Computed values

Calculations on the gas-phase reaction [La(NEtMe)3]2 → 2 La(NEtMe)3 with a collision-limit estimate on ωB97M(2)//PBE0-D3(BJ) (remark: not checked against measurements) yield a log10(k∞,max/s⁻¹) at 200 °C of -3.4, a log10(k∞,max/s⁻¹) at 300 °C of 0.8 and a log10(k∞,max/s⁻¹) at 400 °C of 3.8.
With B2GP-PLYP-D3(BJ)//ωB97X-D3(BJ), we obtain for gaseous Sn(hmds)2 (name: bis(bis(trimethylsilyl)amido)tin) (remark: not checked against measurements) an IE_v of 7.71 eV, an adiabatic ionization potential of 7.28 eV, an electron affinity (vertical) of 0.57 eV, an adiabatic electron affinity of 1.10 eV and a VDE (anion) of 1.40 eV.
With optB86b-vdW on r2SCAN geometries, we obtain for a silver atom occupying a nitrogen lattice site in Ta2N (space group P-31m, trigonal) (energetically preferred inequivalent site, rich-limit μ set by the bulk elements or by vacancies forming spontaneously, secondary compounds excluded) (remark: not checked against measurements) a solution energy of Ag under Ta-rich conditions, relative to bulk Ag of 6.41 eV and a solution energy of Ag under N-rich conditions, relative to bulk Ag of 9.51 eV.
With harmonic transition-state theory on rev-vdW-DF2, we obtain for CH3CC(O)CCHCHC* + O* -> CH2CC(O)CCHCHC* + OH* on Ir (111) (remark: this method missed its lab check on barriers) a log10 k_fwd (s⁻¹ per site, unit coverages) at 200 °C of 1.3, a log10 k_fwd (s⁻¹ per site, unit coverages) at 300 °C of 3.4, a log10 k_fwd (s⁻¹ per site, unit coverages) at 400 °C of 4.9 and a log10 of the reverse reaction rate per site in s⁻¹ at unit coverages and 300 °C of 3.3.
Calculations on one W atom on freestanding graphene with a single C vacancy surrounded by 3 substitutional N atoms in place of its rim atoms (transition-state structure for through-plane migration across the sheet) with r2SCAN+rVV10 yield an absolute out-of-plane displacement from the sheet mid-plane of 0.86 Å, a Bader charge on the W atom of 1.65 e, a Hirshfeld spin population of W, N↑ − N↓ of 1.28 μB, a total magnetic moment of 1 μB, a nearest-neighbour W–N distance of 1.86 Å and a nearest-neighbour W–C distance of 2.23 Å.
With binary-encounter-Bethe (BEB) theory on Hartree-Fock orbitals with an ωB97M-V threshold, we obtain for gaseous PHBr (name: bromohydridophosphorus) (remark: not checked against measurements) a total electron impact ionisation cross-section at 10 eV of 0.124 Å², a total electron impact ionisation cross-section at 12 eV of 0.561 Å², a total electron impact ionisation cross-section at 15 eV of 1.85 Å², a total electron impact ionisation cross-section at 20 eV of 3.94 Å², a total electron impact ionisation cross-section at 30 eV of 6.40 Å² and a total electron impact ionisation cross-section at 50 eV of 7.97 Å².
With r2SCAN+rVV10, we obtain for the reaction B-N + HF → B-F + H-N of one molecule with one B-N bond in sp²-hybridized amorphous BN (in the reaction product formed at one typical 1.42 Å bond, where the attacked B had 3 N ligands and the departing N bound 3 B at 102° and 115° to that bond) (remark: the glass is a bond-switching model; the molecule splits at another bond first; the attacked bond doesn't fully break) a Bader charge on B at the site of attack of 2.36 e, an AIM charge on the departing nitrogen atom of -1.98 e, a net atomic charge of the molecule's F from Bader analysis of -0.86 e and a Bader charge of the transferred hydrogen of 0.44 e.
With r2SCAN+rVV10, we obtain for the reaction Si-OH + HCl → Si-Cl + H2O of one molecule with one Si-OH bond in non-crystalline SiO2 with 1 mol of OH per 6 mol of Si (simulation cell Si36O75H6) (at one 1.62 Å bond picked for a low transition state, with the attacked Si bonded to 4 O, and the leaving O to 1 H and 1 Si at an angle of 118° to the bond, at the transition state) (remark: the glass is a bond-switching model; a higher saddle may lie on the way) an internuclear distance r between the attacked silicon and the leaving oxygen of 1.76 Å, a distance between the attacked Si and the Cl of the molecule of 2.59 Å, a separation of the migrating hydrogen from the molecule-derived chlorine of 1.94 Å and a distance between the leaving O and the transferred H of 1.00 Å.
With HSE06-D3(BJ)//r2SCAN+rVV10 with a ωB97M-V cluster correction, we obtain for the etch step (*O)SiF3 + H2S(g) → *OH + SiF3(SH)(g) (H2S breaking the last Si-O back bond; once the site has reacted with 2 HF) on amorphous SiO2 with 4.1 OH per nm² (at the Si that starts bonded to F at 1.56, F at 1.57, F at 1.57 and O at 1.60 Å, whose 1.60 Å bond breaks, 1.45 nm² cell) (remark: not checked against measurements; a better way to the gas may need less; one patch of a glass that a learned potential made; one site of one small amorphous model; the surface is metastable, as it has a lower form) an E_des of the gaseous product of 0.55 eV.
Calculations on the aqueous cleavage of the Si-N bond of Si(NH2)3-NH2 (a cluster model of silicon nitride) by HF with HCl (3 further explicit waters, etchant at 1 mol/L, its parts already together, associative path) with ωB97M-V/SMD//B3LYP-D4 (remark: this method missed its lab check) yield a complexation free energy at 25 °C (reactant complex minus separated reactants) of -44.7 kJ mol⁻¹, a Gibbs free energy of the first transition state (Si-F bond formation) relative to the separated reactants at 25 °C of -28.8 kJ mol⁻¹, a Gibbs free energy of the first intermediate (adduct) relative to the separated reactants at 25 °C of -128.7 kJ mol⁻¹, a Gibbs free energy change from the separated reactants to the second intermediate, an adduct, at 25 °C of -128.2 kJ mol⁻¹, a free energy of the second transition state (Si–N bond breaking) relative to the isolated reactants at 25 °C of -87.5 kJ mol⁻¹ and a free energy of the product complex with respect to the isolated reactants at 25 °C of -161.4 kJ mol⁻¹.
With ωB97X-D3(BJ), we obtain for the gas-phase ligand-exchange reaction BCl3 + SiH3N(CH3)2 → BCl2N(CH3)2 + SiH3Cl an entropy of reaction at 298 K and 1 bar of -11.8 J/(mol K) and a ΔZPE_rxn of 4.5 kJ mol⁻¹.
Calculations on MoO2(acac)2 adsorbed on Mo(110) (acac: acetylacetonate) with r2SCAN+rVV10//rev-vdW-DF2 (remark: the same calculation in rev-vdW-DF2 missed its lab check; some starts fell apart, so it may be short-lived) yield an E_ads (negative if bound) of -6.67 eV and an energy of formation from Mo(s), CH4(g), H2O(g) and H2(g) of 5.11 eV.